With TASK, we obtain for Li2CdGeBr6 in R3 (on the lattice of Li2CdSnBr6) a computed band gap of 3.39 eV.

With RS-DDH, we obtain for alpha-Bi2SeO5 in Aem2 (-0.8% biaxial strain in the (100) plane) a computed band gap of 4.51 eV.